Simulation summary

We ran HSE on a Sn substitutional on Hf (SnHf) in m-hafnium dioxide and found that its nearest-neighbour Sn–O distance, charge state 0 is 2.03 Å, its off-centre displacement of the Sn atom at charge 0 is 0.05 Å, its nearest-neighbour Sn–O distance, charge state -2 is 2.13 Å and its off-centre displacement of the Sn atom at charge -2 is 0.13 Å.